First-principles data

intermetallic Ti2CuAl (space group #47) | MACE-MPA-0 (machine-learned potential) | volume 15.2 Å³ per atom
intermetallic Ta3NbCo8 (space group #160), +3% biaxial strain in the (0001) plane | PBE | density of states within about 0.4 eV of the Fermi level 1.553 states/eV per atom | spin polarisation near the Fermi level -14.51 % | largest spin moment on one atom 0.719 μB | mean in-plane stress, positive in tension 11.67 GPa
WRu2 (space group P-3m1) | LDA | calculated band gap 0.00 eV
cesium gallium fluoride CsGaF4 (space group #119) | LDA | volume 17.5 Å³ per atom
intermetallic K4AgAuBi2 (space group #12) | LDA (VWN) | hole mass (harmonic mean over directions) 1.096 m_e
Fe2Co3Ni3 (space group P-4m2), +4.5% shear strain between [110] and [001] | MEAM (force field) | energy relative to the unstrained cell 7.148 meV/atom | shear stress 4.511 GPa
K2S (space group Fm-3m) | PBE+D3(BJ) | calculated smallest direct gap 2.681 eV
Bi2S2Se (space group P-3m1) | PBE+D3(BJ) | volume 33.2 Å³ per atom
Cu2CoSn (space group Fm-3m), at 8 GPa | r2SCAN (remark: doubtful: the run may have ended in a false, metastable or unconverged electronic or spin state) | net moment 0.35 μB per atom
NbP (space group I41md), +1.5% biaxial strain in the (110) plane | PBE | lowest optical phonon at the zone centre (negative if imaginary) 174.3 cm⁻¹
lead mercury iodide Pb2HgI6 (space group #156) | PBEsol+D3 | volume 36.2 Å³ per atom
bismuth iron sulfide Bi3Fe3S8 (space group #166) | MACE-MPA-0 (machine-learned potential) | elastic constant C44 24.76 GPa
Sn2S3Se (space group #11), -2.25% biaxial strain in the (001) plane | PBE0@PBE | calculated smallest direct gap 2.169 eV
dicesium trisulfide (space group #36), +1.8% shear strain between [010] and [001] | HSE06@PBE | calculated band gap 2.40 eV
hafnium zirconium titanium oxide Hf2ZrTiO8 (space group #3), -1% biaxial strain in the (001) plane | PET-MAD-S 1.6 (machine-learned potential) | energy relative to the unstrained cell 2.272 meV/atom | mean in-plane stress, positive in tension -2.662 GPa
Cd2ZnSeTe2 (space group #156), +0.75% biaxial strain in the (0001) plane | PBEsol | volume 30.4 Å³ per atom
Ni (space group Fm-3m) | LDA | density of states within about 0.2 eV of the Fermi level 1.602 states/eV per atom | mean Fermi velocity 2.987 10⁵ m/s | spin polarisation near the Fermi level -79.76 % | shear modulus (Hill average) 113.2 GPa | Young's modulus (Hill average) 296.4 GPa | elastic constant C11 352.1 GPa [observed: shear modulus 80 GPa, Young's modulus 207 GPa (fcc, average), C11 251 GPa (cubic, single crystal, 298 K, adiabatic)]
Ruddlesden-Popper strontium orthostannate (space group #139), +1% biaxial strain in the (001) plane | PBEsol | hole mass (harmonic mean over directions) 1.323 m_e | energy relative to the unstrained cell 1.770 meV/atom | mean in-plane stress, positive in tension 2.100 GPa
intermetallic NbTa5IrPt (space group #25) | r2SCAN | longest distance from Ta to its first shell of neighbours 3.164 Å
In4SbAs3 (space group #156), -0.8% biaxial strain in the (0001) plane | PBEsol | lattice constant a 4.339 Å | lattice constant c 14.46 Å | density 5.677 g/cm³ | mean distance to the nearest neighbour 2.656 Å | shortest distance from Sb to its first shell of neighbours 2.744 Å | longest distance from Sb to its first shell of neighbours 2.819 Å
Li2Fe2PAs (space group #99) | MACE-MPA-0 (machine-learned potential) | energy of formation -0.54 eV per atom
chromium (space group #225) | PBE | density of states within about 0.2 eV of the Fermi level 1.838 states/eV per atom | mean Fermi velocity 3.196 10⁵ m/s
intermetallic NiCu9 (space group #187), -2% uniaxial strain along [11-20] | PBEsol | mean transverse strain 0.581 %
scandium gallium nitride Sc4GaN5 (space group #12) | r2SCAN (remark: without LO-TO splitting) | top optical phonon 636 cm⁻¹